* Ag2GePbSe4 (#82), -1% [110] uniaxial strain: DFT-PBE E_strain 0.264 meV/atom, longitudinal stress in uniaxial tension (+) or compression (−) -0.271 GPa